[r²SCAN+rVV10] rhombohedral RaSrSe2 (R-3m): electron density of states mass = 1.0 m_e, effective density of conduction states at 300 K = 2.6e+19 per cm³, distance to the next conduction band = 2.60 eV, hole mass = 0.93 m_e, hole density of states mass = 1.3 m_e, effective density of valence states at 300 K = 3.5e+19 per cm³